Simulation summary

palladium boride (Pd₄B) (No. 15), (100) facet by RPBE => E_vac − EF 4.71 eV
calcium nickel germanide (CaNi₂Ge₂) (No. 139), (103) facet, ISPIN = 1 by DFT (r2SCAN) => E_vac − EF 3.96 eV
tantalum nickel boride (TaNiB) (No. 63), (170) facet, ISPIN = 1 by DFT (r2SCAN) => E_vac − EF 4.68 eV
lanthanum nickel boride (LaNi₄B) (No. 191), (112̄2) facet, ISPIN = 1 by DFT (r2SCAN) => E_vac − EF 3.51 eV
InMo3Te3 (P63/m), (10-10) surface by DFT (r2SCAN) => E_vac − EF 3.99 eV
TiSi2-type titanium digermanide(001) slab by DFT (r2SCAN) => E_vac − EF 4.17 eV
K2NiF4-type Ba₂RuO₄(001) slab by DFT (r2SCAN) => E_vac − EF 1.75 eV
intermetallic TiTaRe₂(221) slab (No. 225) by DFT (r2SCAN) => E_vac − EF 4.21 eV